Relaxed structures from a DFT study of interstitial H near the interface of Al2O3 on Ge(001)

They can include metastable forms and reference structures, such as a clean host or a free molecule. Learned potentials proposed many of the starting structures, and made any amorphous part.

A periodic cell (Al52Ge96H5O90, charge +1), relaxed in r2SCAN:
243
Lattice="11.3521 0 0 0 11.3521 0 0.9681 0.4424 29.8057" pbc="T T T"
O 8.508 8.721 0.068
Ge 7.522 1.555 0.449
Ge 4.353 4.25 0.534
Ge 4.175 10.14 0.522
Ge 1.969 1.998 0.577
Ge 10.522 4.955 0.675
Ge 1.052 6.579 0.799
Ge 7.39 7.456 0.812
Ge 9.869 9.683 0.869
Ge 5.961 2.912 1.86
Ge 0.15 3.071 1.873
Ge 5.605 8.674 1.939
Ge 8.624 0.059 2.017
Ge 2.989 5.712 2.002
Ge 3.13 0.354 2.06
Ge 8.775 5.873 2.096
Ge 0.17 8.455 2.135
Ge 10.132 1.535 3.309
Ge 1.607 10.117 3.337
Ge 7.28 4.395 3.354
Ge 4.37 7.178 3.408
Ge 7.178 10.002 3.411
Ge 4.626 1.591 3.493
Ge 1.642 4.271 3.457
Ge 10.11 7.202 3.647
Ge 0.192 0.148 4.792
Ge 8.725 2.961 4.769
Ge 5.866 5.801 4.806
Ge 3.007 8.666 4.802
Ge 5.926 0.106 4.902
Ge 3.094 2.93 4.876
Ge 0.243 5.726 4.894
Ge 8.647 8.662 4.899
Ge 10.118 10.095 6.248
Ge 1.648 1.51 6.261
Ge 7.35 1.551 6.271
Ge 10.142 4.336 6.259
Ge 4.476 4.394 6.268
Ge 1.62 7.227 6.262
Ge 7.272 7.199 6.283
Ge 4.455 10.043 6.25
Ge 8.757 0.151 7.708
Ge 11.575 2.944 7.673
Ge 5.903 2.967 7.672
Ge 3.064 5.819 7.677
Ge 8.739 5.782 7.663
Ge 5.875 8.643 7.682
Ge 11.533 8.642 7.659
Ge 3.062 11.449 7.681
Ge 4.491 1.529 9.1
Ge 10.185 1.549 9.123
Ge 1.643 4.383 9.093
Ge 7.344 4.367 9.087
Ge 4.477 7.229 9.097
Ge 10.141 7.208 9.11
Ge 1.629 10.042 9.07
Ge 7.318 10.061 9.101
Ge 3.037 2.926 10.511
Ge 8.755 2.959 10.524
Ge 5.936 5.816 10.46
Ge 11.595 5.806 10.537
Ge 3.039 8.635 10.485
Ge 8.729 8.638 10.532
Ge 5.943 11.503 10.542
Ge 11.619 11.481 10.5
Ge 4.515 4.382 11.814
Ge 10.203 4.336 11.945
Ge 4.455 10.065 11.869
Ge 10.181 10.101 11.888
Ge 1.638 1.509 12.005
Ge 7.389 1.554 12.004
Ge 7.301 7.201 11.953
Ge 1.653 7.262 11.966
Ge 3.135 5.77 13.248
Ge 5.901 3.039 13.299
Ge 8.787 5.772 13.319
Ge 5.827 8.661 13.299
Ge 11.59 8.76 13.351
Ge 3.102 11.427 13.392
Ge 8.902 11.507 13.414
Ge 11.513 2.861 13.458
Ge 1.771 4.306 14.638
Ge 7.313 10.08 14.608
Ge 4.63 1.485 14.713
Ge 4.448 7.191 14.748
Ge 10.165 7.293 14.675
Ge 7.43 4.303 14.772
Ge 1.618 10.143 14.921
Ge 10.102 1.609 15.155
Ge 11.74 5.877 15.834
Ge 6.42 0.488 15.989
Ge 6.247 6.048 15.978
Ge 8.545 8.573 16.018
Ge 3.1 2.791 16.092
Ge 2.77 8.354 16.153
Ge 7.925 2.456 16.386
Ge 0.565 0.436 16.571
O 7.458 7.229 16.666
O 1.479 7.056 16.821
H 11.022 5.193 17.01
O 1.771 1.903 17.083
O 6.393 3.119 17.383
O 9.12 9.488 17.363
H 5.884 11.521 17.373
O 3.603 9.109 17.457
O 3.592 3.539 17.636
O 5.777 5.839 17.71
O 8.721 2.309 18.071
O 11.73 10.997 18.093
O 6.507 9.155 18.187
Al 5.268 4.213 18.39
Al 6.628 7.34 18.525
Al 1.864 3.137 18.57
Al 1.01 6.751 18.587
Al 4.811 9.171 18.673
O 1.707 5.082 18.812
Al 7.08 2.412 19.002
O 11.436 3.053 18.985
Al 8.373 9.368 18.976
O 1.302 8.316 19.197
O 5.802 1.287 19.252
O 10.774 6.199 19.338
O 8.163 7.569 19.386
Al 11.728 9.771 19.384
Al 9.896 2.215 19.542
O 5.096 7.672 19.563
O 6.646 3.969 19.715
O 4.393 4.757 19.831
O 10.088 9.16 19.823
O 4.489 10.385 19.919
Al 11.233 4.573 20.042
O 7.741 10.654 20.044
O 2.521 3.001 20.225
Al 6.056 11.282 20.22
Al 2.736 4.92 20.328
Al 9.809 7.434 20.318
O 8.137 1.889 20.379
O 10.295 0.69 20.561
O 9.813 3.725 20.706
O 1.395 10.69 20.7
Al 5.666 4.418 21.124
O 2.996 6.573 21.066
Al 3.135 10.467 21.085
Al 4.565 7.485 21.246
O 1.096 4.973 21.293
Al 8.577 11.66 21.355
Al 8.468 3.1 21.648
Al 11.657 0.437 21.651
O 5.686 6.114 21.702
O 11.212 7.402 21.708
O 8.818 6.982 21.825
Al 2.781 2.373 21.861
Al 1.44 6.635 21.906
O 3.501 0.639 22.026
O 3.559 8.98 22.001
O 6.31 11.502 22
O 4.638 3.273 22.062
O 6.277 8.501 22.122
O 1.023 1.88 22.328
O 7.314 4.213 22.339
Al 7.112 6.968 22.277
O 8.876 1.645 22.612
O 8.538 10.322 22.675
Al 10.097 7.12 23.046
Al 4.96 0.594 23.071
Al 6.803 9.857 23.112
O 11.316 10.888 23.167
O 2.644 3.233 23.49
O 1.78 6.753 23.569
Al 3.907 9.052 23.748
Al 4.361 3.445 23.805
O 5.163 10.37 23.889
Al 0.964 2.691 24.036
O 7.426 6.431 23.954
Al 9.793 10.244 23.951
Al 7.168 4.581 24.091
O 10.462 5.797 24.216
O 10.069 8.466 24.187
O 4.911 1.826 24.334
Al 8.957 1.816 24.334
O 10.39 2.898 24.417
O 4.477 7.598 24.427
O 7.444 2.76 24.56
O 5.359 4.744 24.567
O 2.655 10.033 24.627
Al 1.104 10.917 24.553
Al 0.859 5.941 24.699
O 7.199 9.098 24.848
O 9.124 11.531 25.032
O 1.402 1.235 25.067
O 0.986 4.259 25.166
Al 10.023 4.413 25.365
Al 4.956 6.326 25.449
Al 7.707 7.445 25.375
O 11.341 10.05 25.628
O 8.246 4.723 25.655
Al 10.784 8.259 25.939
Al 5.301 1.457 26.059
O 12.09 6.987 26.131
O 6.688 11.709 26.195
Al 7.449 3.231 26.296
Al 6.52 9.958 26.288
Al 3.332 10.173 26.322
O 9.116 7.616 26.41
O 3.826 0.592 26.468
O 6.401 6.86 26.479
Al 2.232 1.464 26.747
O 2.89 3.131 26.696
O 8.728 2.154 26.767
O 3.833 5.925 26.775
Al 8.501 11.666 26.8
O 5.882 2.869 26.941
Al 1.006 3.873 26.937
O 10.559 4.083 27.018
O 2.812 8.543 26.953
O 4.954 9.6 26.971
Al 2.174 6.866 27.275
O 1.813 10.971 27.269
O 8.002 9.936 27.352
O 12.068 2.196 27.49
Al 11.365 10.537 27.451
Al 10.283 2.302 27.731
Al 3.493 4.406 27.688
O 10.78 8.879 27.676
O 10.107 11.741 27.651
O 1.818 5.128 27.894
Al 9.05 8.62 27.957
Al 6.444 6.791 28.275
Al 4.007 8.568 28.314
H 6.842 1.777 28.59
O 6.155 5.184 28.89
O 8.05 7.391 28.883
O 7.48 1.164 29.001
O 2.591 7.417 28.978
Al 2.235 11.023 29.016
O 2.717 1.323 29.05
H 10.938 5.167 29.088
O 5.349 7.833 29.073
H 5.922 11.017 29.11
O 11.911 10.66 29.344
O 9.803 2.74 29.397
O 3.927 3.775 29.427
O 3.57 9.953 29.471

A periodic cell (Al52Ge96H5O90, net moment 1 μB), relaxed in r2SCAN:
243
Lattice="11.3521 0 0 0 11.3521 0 0.9681 0.4424 29.8057" pbc="T T T"
O 8.46 8.892 0.076
Ge 4.41 4.254 0.445
Ge 4.267 10.358 0.368
Ge 2.12 2.039 0.612
Ge 7.665 1.545 0.697
Ge 10.542 4.935 0.725
Ge 1.091 6.545 0.806
Ge 7.37 7.554 0.836
Ge 9.927 9.703 0.911
Ge 5.877 2.854 1.869
Ge 0.203 3.02 1.854
Ge 5.535 8.763 1.916
Ge 3.052 5.68 1.986
Ge 3.057 0.217 2.098
Ge 8.757 5.891 2.075
Ge 8.772 0.041 2.222
Ge 0.193 8.403 2.158
Ge 7.281 4.352 3.327
Ge 10.241 1.576 3.426
Ge 1.663 4.256 3.443
Ge 4.411 7.172 3.398
Ge 1.606 10.043 3.41
Ge 7.175 9.971 3.444
Ge 4.553 1.503 3.496
Ge 10.102 7.171 3.66
Ge 8.72 2.947 4.798
Ge 5.873 5.761 4.796
Ge 3.01 8.588 4.836
Ge 0.23 0.105 4.865
Ge 5.92 0.088 4.921
Ge 3.096 2.913 4.881
Ge 0.256 5.703 4.895
Ge 8.654 8.639 4.924
Ge 1.678 1.491 6.298
Ge 7.341 1.534 6.294
Ge 10.149 4.322 6.272
Ge 4.482 4.367 6.277
Ge 1.628 7.18 6.3
Ge 7.278 7.16 6.289
Ge 4.456 10.004 6.26
Ge 10.117 10.071 6.285
Ge 8.746 0.127 7.729
Ge 5.897 2.945 7.692
Ge 11.577 2.92 7.688
Ge 3.067 5.771 7.701
Ge 8.749 5.763 7.681
Ge 5.878 8.609 7.689
Ge 11.539 8.611 7.678
Ge 3.085 11.421 7.707
Ge 4.5 1.507 9.127
Ge 10.182 1.525 9.135
Ge 1.646 4.349 9.118
Ge 7.345 4.346 9.098
Ge 4.477 7.2 9.107
Ge 10.146 7.187 9.132
Ge 1.632 10.021 9.084
Ge 7.314 10.033 9.117
Ge 3.033 2.894 10.531
Ge 8.756 2.94 10.534
Ge 5.938 5.795 10.472
Ge 3.043 8.614 10.496
Ge 8.729 8.616 10.545
Ge 11.622 11.462 10.513
Ge 11.599 5.782 10.551
Ge 5.947 11.477 10.561
Ge 4.512 4.361 11.821
Ge 4.453 10.046 11.883
Ge 10.181 10.081 11.896
Ge 1.637 1.489 12.025
Ge 7.393 1.535 12.015
Ge 10.202 4.318 11.956
Ge 1.655 7.244 11.977
Ge 7.3 7.185 11.965
Ge 5.901 3.024 13.306
Ge 3.138 5.754 13.256
Ge 8.787 5.756 13.325
Ge 5.827 8.645 13.309
Ge 11.592 8.745 13.36
Ge 3.101 11.408 13.405
Ge 8.906 11.488 13.422
Ge 11.511 2.846 13.468
Ge 1.768 4.295 14.645
Ge 7.31 10.07 14.616
Ge 4.629 1.473 14.722
Ge 10.165 7.277 14.68
Ge 7.426 4.296 14.776
Ge 4.448 7.178 14.756
Ge 1.617 10.132 14.931
Ge 10.105 1.592 15.155
Ge 11.738 5.866 15.843
Ge 6.424 0.486 15.993
Ge 6.247 6.042 15.986
Ge 8.548 8.563 16.018
Ge 3.1 2.784 16.095
Ge 2.773 8.348 16.155
Ge 7.944 2.448 16.367
Ge 0.566 0.43 16.572
O 7.458 7.225 16.677
O 1.475 7.054 16.827
H 11.025 5.183 17.022
O 1.776 1.896 17.093
O 6.39 3.133 17.385
O 9.126 9.48 17.364
H 5.89 11.508 17.375
O 3.603 9.106 17.462
O 3.587 3.543 17.641
O 5.774 5.844 17.72
O 8.728 2.328 18.057
O 11.722 11.006 18.102
O 6.509 9.159 18.189
Al 5.266 4.216 18.391
Al 6.628 7.344 18.526
Al 1.872 3.141 18.569
Al 1.011 6.765 18.588
Al 4.813 9.178 18.673
O 1.705 5.093 18.82
Al 7.079 2.426 18.982
O 11.445 3.062 18.981
Al 8.372 9.372 18.971
O 1.302 8.328 19.203
O 5.796 1.309 19.255
O 10.776 6.214 19.337
O 8.163 7.576 19.389
Al 11.728 9.782 19.389
Al 9.9 2.229 19.525
O 5.096 7.684 19.568
O 6.653 3.975 19.729
O 4.396 4.77 19.83
O 10.087 9.172 19.829
O 4.492 10.399 19.914
Al 11.242 4.587 20.032
O 7.742 10.668 20.03
O 2.523 3.014 20.228
Al 6.057 11.298 20.21
O 8.144 1.898 20.348
Al 2.739 4.932 20.331
Al 9.812 7.446 20.318
O 10.306 0.707 20.555
O 9.807 3.748 20.679
O 1.4 10.706 20.7
Al 5.664 4.438 21.127
O 2.999 6.585 21.07
Al 3.14 10.487 21.083
Al 8.585 0.328 21.33
O 1.095 4.983 21.294
Al 4.565 7.503 21.253
Al 11.668 0.46 21.65
Al 8.447 3.132 21.602
O 5.692 6.136 21.701
O 11.217 7.415 21.711
O 8.824 7 21.823
Al 2.784 2.399 21.87
Al 1.442 6.642 21.911
O 3.504 0.66 22.019
O 3.564 9.003 22.002
O 6.316 11.522 21.989
O 4.624 3.302 22.061
O 6.293 8.525 22.112
O 1.028 1.902 22.334
O 7.311 4.229 22.343
Al 7.117 6.989 22.277
O 8.867 1.68 22.569
O 8.548 10.352 22.66
Al 10.098 7.142 23.048
Al 4.966 0.617 23.06
Al 6.811 9.883 23.102
O 11.331 10.911 23.168
O 2.642 3.261 23.5
O 1.789 6.755 23.571
Al 4.363 3.475 23.811
Al 3.911 9.086 23.753
Al 9.806 10.269 23.931
O 5.174 10.396 23.879
Al 0.968 2.712 24.05
O 7.446 6.458 23.952
Al 7.18 4.601 24.101
O 10.456 5.826 24.219
O 10.081 8.498 24.179
O 4.919 1.85 24.311
Al 8.956 1.855 24.275
O 10.383 2.914 24.412
O 4.505 7.628 24.395
O 5.368 4.786 24.535
O 7.468 2.779 24.578
O 2.664 10.065 24.636
Al 1.112 10.945 24.567
Al 0.853 5.97 24.708
O 7.218 9.138 24.841
O 9.141 11.584 24.991
O 1.394 1.261 25.081
O 0.938 4.283 25.168
Al 10.033 4.429 25.369
Al 4.974 6.363 25.432
Al 7.721 7.48 25.369
O 11.349 10.078 25.64
O 8.254 4.741 25.661
Al 10.799 8.3 25.944
Al 5.297 1.502 26.049
O 12.093 7.031 26.123
O 6.695 0.399 26.179
Al 7.433 3.263 26.329
Al 6.521 9.999 26.277
Al 3.342 10.209 26.344
O 9.128 7.666 26.404
O 3.829 0.629 26.456
O 6.421 6.889 26.466
O 2.843 3.165 26.641
O 3.831 5.96 26.726
Al 8.527 11.7 26.719
Al 2.235 1.494 26.779
O 5.805 2.98 26.836
O 8.656 2.166 26.893
Al 0.995 3.887 26.946
O 2.832 8.57 26.946
O 10.538 4.078 27.03
O 4.972 9.633 26.967
Al 2.182 6.901 27.273
O 8.023 9.989 27.334
O 1.828 11.008 27.292
O 12.054 2.214 27.514
Al 11.396 10.565 27.479
Al 3.498 4.435 27.61
O 10.114 11.753 27.618
O 10.797 8.908 27.696
Al 10.267 2.316 27.758
O 1.817 5.168 27.849
Al 9.066 8.664 27.951
Al 6.496 6.81 28.271
Al 4.009 8.6 28.334
O 6.397 5.207 28.929
O 8.067 7.49 28.886
O 2.757 1.413 29.029
O 2.564 7.466 28.979
O 5.322 7.776 29.04
H 10.982 5.156 29.126
Al 2.268 11.111 29.05
O 7.835 0.644 29.235
O 4.02 3.897 29.268
H 8.337 11.157 29.293
H 6.842 11.699 29.346
O 9.775 2.7 29.434
O 3.613 10.028 29.418
O 11.93 10.727 29.367

A periodic cell (Al52Ge96H5O90, charge -1), relaxed in r2SCAN:
243
Lattice="11.3521 0 0 0 11.3521 0 0.9681 0.4424 29.8057" pbc="T T T"
O 8.582 8.713 0.112
Ge 7.529 1.468 0.398
Ge 4.451 4.245 0.399
Ge 2.287 2.047 0.598
Ge 10.57 4.82 0.717
Ge 4.14 10.105 0.709
Ge 1.093 6.482 0.782
Ge 7.452 7.421 0.825
Ge 9.962 9.664 0.915
Ge 5.855 2.756 1.79
Ge 0.223 2.866 1.79
Ge 3.043 5.593 1.966
Ge 5.619 8.571 1.97
Ge 8.646 11.358 2.027
Ge 8.767 5.736 2.076
Ge 2.833 0.13 2.163
Ge 0.187 8.324 2.163
Ge 10.142 1.496 3.323
Ge 7.235 4.23 3.301
Ge 4.494 1.416 3.424
Ge 1.618 4.172 3.404
Ge 4.361 7.065 3.423
Ge 7.173 9.944 3.411
Ge 1.579 9.878 3.503
Ge 10.071 7.089 3.636
Ge 3.068 2.842 4.839
Ge 8.681 2.852 4.776
Ge 5.857 5.667 4.783
Ge 11.5 11.383 4.81
Ge 0.229 5.622 4.876
Ge 2.997 8.474 4.902
Ge 8.63 8.579 4.892
Ge 5.869 11.384 4.882
Ge 1.625 1.423 6.245
Ge 10.111 4.244 6.246
Ge 7.3 1.46 6.277
Ge 4.451 4.284 6.26
Ge 1.594 7.073 6.324
Ge 7.25 7.099 6.262
Ge 4.44 9.941 6.26
Ge 10.084 10.004 6.275
Ge 5.869 2.88 7.683
Ge 11.551 2.856 7.665
Ge 3.048 5.681 7.71
Ge 8.726 5.704 7.658
Ge 5.863 8.549 7.683
Ge 11.515 8.549 7.671
Ge 3.043 11.369 7.677
Ge 8.711 11.412 7.718
Ge 4.462 1.451 9.114
Ge 10.155 1.468 9.119
Ge 1.617 4.276 9.12
Ge 7.319 4.294 9.082
Ge 4.454 7.141 9.097
Ge 10.119 7.128 9.123
Ge 1.607 9.969 9.073
Ge 7.29 9.974 9.12
Ge 3.011 2.838 10.537
Ge 8.738 2.895 10.522
Ge 5.921 5.747 10.468
Ge 11.58 5.732 10.545
Ge 3.026 8.568 10.485
Ge 8.714 8.566 10.546
Ge 11.599 11.415 10.508
Ge 5.92 11.43 10.552
Ge 4.493 4.317 11.82
Ge 4.432 10.004 11.882
Ge 10.162 10.041 11.901
Ge 1.615 1.443 12.032
Ge 7.37 1.498 12.007
Ge 10.182 4.274 11.954
Ge 7.282 7.141 11.966
Ge 1.637 7.204 11.97
Ge 5.89 2.993 13.309
Ge 3.125 5.722 13.255
Ge 8.774 5.719 13.328
Ge 5.814 8.613 13.309
Ge 11.584 8.712 13.364
Ge 3.088 11.373 13.411
Ge 8.886 11.46 13.425
Ge 11.496 2.813 13.475
Ge 7.29 10.047 14.623
Ge 4.615 1.447 14.729
Ge 1.756 4.27 14.651
Ge 10.152 7.248 14.682
Ge 7.418 4.265 14.787
Ge 4.437 7.149 14.757
Ge 1.605 10.109 14.942
Ge 10.088 1.569 15.169
Ge 11.731 5.847 15.854
Ge 6.41 0.464 16.01
Ge 6.245 6.026 15.992
Ge 8.546 8.551 16.021
Ge 3.097 2.773 16.107
Ge 2.774 8.332 16.161
Ge 7.932 2.429 16.406
Ge 0.562 0.426 16.587
O 7.456 7.212 16.683
O 1.465 7.044 16.831
H 11.025 5.166 17.039
O 1.77 1.899 17.112
O 6.409 3.128 17.402
O 9.132 9.473 17.359
H 5.853 11.481 17.381
O 3.618 9.087 17.464
O 3.598 3.538 17.647
O 5.769 5.845 17.725
O 8.737 2.316 18.1
O 11.732 11.007 18.12
O 6.522 9.163 18.189
Al 5.277 4.217 18.405
Al 6.638 7.346 18.532
Al 1.875 3.156 18.586
Al 1.015 6.762 18.596
Al 4.826 9.183 18.677
O 1.726 5.101 18.824
Al 7.104 2.445 19.029
O 11.448 3.076 19.011
Al 8.386 9.383 18.976
O 1.31 8.328 19.204
O 5.819 1.327 19.272
O 10.783 6.21 19.353
O 8.176 7.583 19.39
Al 11.743 9.786 19.407
Al 9.908 2.234 19.578
O 5.115 7.695 19.58
O 6.664 4.007 19.717
O 4.411 4.777 19.843
O 10.099 9.178 19.825
O 4.508 10.415 19.91
O 7.764 10.684 20.034
Al 11.251 4.592 20.071
O 2.538 3.032 20.238
Al 6.079 11.308 20.215
Al 2.757 4.952 20.34
Al 9.825 7.457 20.323
O 8.152 1.93 20.419
O 10.304 0.717 20.595
O 9.843 3.742 20.749
O 1.413 10.718 20.713
Al 5.698 4.454 21.135
O 3.024 6.61 21.069
Al 3.16 10.512 21.088
O 1.12 5.015 21.304
Al 4.591 7.529 21.274
Al 8.56 0.34 21.394
Al 11.675 0.469 21.676
Al 8.506 3.116 21.709
O 5.715 6.153 21.706
O 11.239 7.449 21.704
O 8.846 7.033 21.831
Al 2.81 2.41 21.876
Al 1.467 6.682 21.907
O 3.547 0.683 22.014
O 3.579 9.032 22.003
O 6.366 11.559 21.983
O 4.667 3.311 22.071
O 6.312 8.546 22.107
O 1.062 1.909 22.337
O 7.345 4.261 22.337
Al 7.139 7.011 22.28
O 8.885 1.656 22.666
O 8.559 10.344 22.689
Al 5.015 0.654 23.056
Al 10.125 7.191 23.05
Al 6.834 9.874 23.143
O 11.349 10.937 23.197
O 2.67 3.284 23.49
O 1.82 6.807 23.562
Al 4.386 3.493 23.819
Al 3.927 9.131 23.755
O 5.202 10.427 23.862
O 7.456 6.486 23.953
Al 9.818 10.305 23.971
Al 0.995 2.73 24.055
Al 7.201 4.631 24.094
O 10.487 5.86 24.19
O 10.108 8.534 24.192
O 4.957 1.877 24.322
O 4.545 7.663 24.347
Al 8.984 1.848 24.41
O 10.421 2.939 24.386
O 7.473 2.828 24.554
O 5.388 4.803 24.552
O 2.696 10.11 24.646
Al 1.14 10.993 24.595
Al 0.879 6.017 24.692
O 7.221 9.129 24.863
O 1.433 1.304 25.106
O 0.965 4.326 25.137
O 9.151 11.549 25.069
Al 10.082 4.458 25.336
Al 4.997 6.411 25.404
Al 7.755 7.48 25.392
O 8.301 4.787 25.634
O 11.397 10.115 25.666
Al 5.361 1.508 26.049
Al 10.815 8.354 25.954
O 12.101 7.086 26.094
O 6.73 0.392 26.184
Al 7.517 3.3 26.296
Al 6.567 10 26.317
O 9.161 7.692 26.419
Al 3.369 10.256 26.362
O 3.881 0.664 26.456
O 6.44 6.878 26.468
O 2.891 3.228 26.604
O 3.799 6.055 26.645
O 8.82 2.202 26.663
Al 2.313 1.548 26.855
O 5.965 2.903 26.926
Al 1.02 3.928 26.913
Al 8.518 11.726 26.893
O 10.578 4.124 27
O 2.831 8.625 26.953
O 4.994 9.642 26.975
Al 2.164 6.968 27.25
O 1.876 11.051 27.325
O 8.043 9.981 27.374
O 12.111 2.273 27.526
Al 3.472 4.556 27.546
Al 11.44 10.605 27.508
O 10.162 0.446 27.679
Al 10.327 2.354 27.733
O 10.83 8.948 27.7
O 1.799 5.236 27.793
Al 9.107 8.69 27.991
Al 6.538 6.798 28.277
Al 4.023 8.592 28.321
H 6.895 1.664 28.479
O 7.626 1.093 28.783
O 8.095 7.488 28.87
O 2.862 1.442 28.957
O 6.595 5.239 29.028
O 2.562 7.47 28.97
O 5.324 7.739 29.017
O 4.123 4.116 29.092
H 10.988 5.129 29.115
Al 2.325 11.151 29.096
O 9.768 2.759 29.378
O 11.99 10.721 29.399
H 5.972 11.18 29.435
O 3.63 9.985 29.453
